Formula & Space group & System & Theory & Result \\
\hline
tetragonal Fe5Co4Al & #123 & - & DFT (r2SCAN) & magnetic moment per atom 0.0 μ_B/atom \\
InAs/AlAs0.125Sb0.875 on GaSb(110) & - & - & HSE06 with spin–orbit coupling & conduction band lineup (AlAs0.125Sb0.875 measured from InAs) 1.41 eV; valence band lineup (InAs measured from AlAs0.125Sb0.875) -0.144 eV; calculated energy gap of InAs 0.253 eV; calculated energy gap of AlAs0.125Sb0.875 1.52 eV \\
InSe(0001) [P63/mmc]/monoclinic As2Te3(100) junction & - & - & r²SCAN+rVV10 & interface separation energy 0.180 J m⁻²; d_min (film–substrate) 3.54 Å; interface dipole barrier 0.0494 eV \\
rutile RuO2(101)/rhombohedral Te4O9(0001) junction & - & - & r²SCAN+rVV10 & d_min (film–substrate) 2.48 Å; interface dipole barrier 0.641 eV \\
orthorhombic AlGaN2(100) [wurtzite (11-20)] on orthorhombic Si2N2O(110), lattice match 2 & - & - & r²SCAN+rVV10 with HSE06 band edges & valence band lineup (AlGaN2 measured from Si2N2O) 0.991 eV; conduction band lineup (AlGaN2 measured from Si2N2O) -1.27 eV \\
cubic Ir(100)/orthorhombic YGe3(010) junction, lattice match 2 & - & - & r²SCAN+rVV10 & d_min (film–substrate) 2.53 Å; V_CPD 0.611 eV \\
ZnIn2SnN4 & Pmn21 & (230) surface & DFT (r2SCAN) & surface energy per unit area 1.5 J m⁻² \\
cubic LiCl(100)/tetragonal ZnP2(001) junction, lattice match 2 & - & - & r²SCAN+rVV10 & interface separation energy 0.255 J m⁻²; d_min (film–substrate) 2.59 Å; interface dipole barrier -0.685 eV \\
orthorhombic Pt3Ge2 & #63 & - & r²SCAN+rVV10 & work of adhesion to Cu(001) (r2SCAN+rVV10) 2.90 J m⁻²; r2SCAN+rVV10 wetting ratio with Cu(001) 0.71 \\
interface of β-Al0.5In0.25Ga1.25O3 with β-Al1.5Ga0.5O3 grown on β-Al1.5In0.25Ga0.25O3(−201) & - & - & a dielectric-dependent hybrid with spin–orbit coupling & conduction band lineup (β-Al1.5Ga0.5O3 measured from β-Al0.5In0.25Ga1.25O3) 0.991 eV; calculated energy gap of β-Al0.5In0.25Ga1.25O3 5.25 eV; calculated energy gap of β-Al1.5Ga0.5O3 6.84 eV \\
perovskite GdGaO3(100)/cubic Si(110) junction, lattice match 2 & - & - & r²SCAN+rVV10 & interface separation energy 2.12 J m⁻²; d_min (film–substrate) 1.70 Å; interface dipole barrier -1.11 eV \\
rhombohedral boron subphosphide & #166 & - & DD-r²SCANH & Eg^dir − Eg (DD-r2SCANH) 0.22 eV \\